| Formula | Symmetry | Case | Method | Remark | Overall ΔE per removed atom [eV] |
|---|---|---|---|---|---|
| bulk La2O3 crystal | P-3m1 | etch reaction 1/2 La2O3(s) + 3 Htfac(g) → La(tfac)3(g) + 1.5 H2O(g) (tfac = trifluoroacetylacetonate) | rev-vdW-DF2//r2SCAN+rVV10 | only r2SCAN+rVV10 has a lab check's verdict | -0.47 |